{"formula": "hexagonal calcium zinc oxysulfide", "sg": "P6₃mc, No. 186", "xc": "PBEsol+D3(BJ)", "bulk modulus [GPa]": 88}
{"formula": "tetragonal FeIrNi₆", "sg": "P4/mmm, No. 123", "xc": "PET-OMat-S (machine-learned potential)", "bulk modulus [GPa]": 194}
{"formula": "Sc2CuGe3", "sg": "P-6m2", "xc": "PET-OMAD-S (machine-learned potential)", "bulk modulus [GPa]": 75}
{"formula": "hexagonal NbNiAs", "sg": "P6̄2m, No. 189", "xc": "r²SCAN", "bulk modulus [GPa]": 197}
{"formula": "CsHgAlCl6", "sg": "P312", "xc": "PBEsol", "bulk modulus [GPa]": 18}
{"formula": "Zr5Zn2C3", "sg": "R-3m", "xc": "PET-MAD-S 1.6 (machine-learned potential)", "bulk modulus [GPa]": 125}
{"formula": "CaB2Se4", "sg": "Cccm", "xc": "r²SCAN", "bulk modulus [GPa]": 45}
{"formula": "trigonal NaAlTe₂", "sg": "P3̄m1, No. 164", "xc": "LDA", "bulk modulus [GPa]": 41}
{"formula": "K2Na2PoSe", "sg": "P4/nmm", "xc": "PBEsol", "bulk modulus [GPa]": 18}
{"formula": "Ru7Ni", "sg": "Pmmm", "xc": "MACE-MPA-0 (machine-learned potential)", "bulk modulus [GPa]": 292}
{"formula": "LaFeCuAl5", "sg": "Imm2", "xc": "MACE-MPA-0 (machine-learned potential)", "bulk modulus [GPa]": 94}
{"formula": "monoclinic Cu₂PbSeS₂", "sg": "Cc, No. 9", "xc": "PET-OMAD-S (machine-learned potential)", "bulk modulus [GPa]": 62}